Compound & Space group & System & Theory & Result \\
\hline
vanadyl molybdate & #8 & - & r2SCAN+U+rVV10 shifted to the HSE06 gap & refractive index at 589 nm (nearly perpendicular to the bc plane) 2.87; refractive index at 589 nm (along b) 2.49; refractive index at 589 nm (at 5° from c) 2.53 \\
BaCo2N2 & I4/mcm & - & r²SCAN & magnetic moment 0.00 μB per atom \\
MnNiRhGe & #119 & - & r²SCAN & quadrupole coupling size (Ni) 3.25 MHz; highest NQR line (Ni) 1.63 MHz; field gradient Vzz (Rh) 0.86 ×10²¹ V/m²; field gradient's asymmetry (Rh) 0.00; field gradient Vzz (Ge) -0.28 ×10²¹ V/m²; field gradient's asymmetry (Ge) 0.00 \\
Ba$_2$CuZnSb$_2$F$_{14}$ & #15 & - & r²SCAN & site moments (Cu) 0.76 μB \\
LiMnPaO5 & C2/c & - & r2SCAN+U & electron density of states mass 3.4 m_e; effective density of conduction states at 300 K 1.6e+20 per cm³; distance to the next conduction band of its spin 0.39 eV; distance to the conduction bottom of the other spin 0.59 eV; hole mass 2.7 m_e; hole density of states mass 1.9 m_e \\
Mg2Ir3PtGe4 & P-4m2 & 193Ir Mössbauer spectrum & r²SCAN & mean isomer shift against Ir metal 0.30 mm/s \\
BiCdInCl6 & P-31c & - & r2SCAN+rVV10 & field gradient Vzz (Bi) 2.89 ×10²¹ V/m²; field gradient's asymmetry (Bi) 0.00; quadrupole coupling size (Bi) 29.5 MHz; highest NQR line (Bi) 4.92 MHz; field gradient Vzz (Cd) -0.095 ×10²¹ V/m²; field gradient's asymmetry (Cd) 0.00 \\
Eu$_2$FeSbO$_6$ & #12 & - & r2SCAN+U & theoretical band gap with spin-orbit coupling 0.00 eV \\
HfTi2Ni2Pd2As4 & Pm & - & r²SCAN & electrons per atom (filled shells, Pd 4d) 9.1; band centre from the Fermi level (filled shells, Pd 4d) -4.19 eV; electrons per atom (filled shells, As 4s) 1.6; band centre from the Fermi level (filled shells, As 4s) -12.22 eV; electrons per atom (filled shells, As 4p) 3.8; band centre from the Fermi level (filled shells, As 4p) -4.35 eV \\
V3Cu2N & P4132 & - & r²SCAN & absorption of a small sphere in water (400 to 700 nm) 14 μm²/μm³; absorption of a small sphere in water (700 to 1350 nm) 4.1 μm²/μm³ \\
La$_2$AgAlS$_5$ & #36 & - & HSE06 & theoretical band gap 2.19 eV \\
KSrCrF$_6$ & #163 & - & r2SCAN+U & electron mass (in the ab plane) 28 m_e; electron mass (along c) 22 m_e \\
RaLaCl$_4$ & #15 & - & r2SCAN+rVV10 & states at the Fermi level 0.057 per eV per atom \\
Ru$_2$MnGe & #123 & - & r²SCAN & wavelength (dip in reflectance) 470 nm; reflectance (dip in reflectance) 49 % \\
CsCr$_3$Se$_3$ & #176 & - & HSE06 & theoretical least direct gap 1.68 eV \\
Ag$_4$ZrF$_{10}$ & #87 & - & HSE06 & theoretical band gap 0.34 eV \\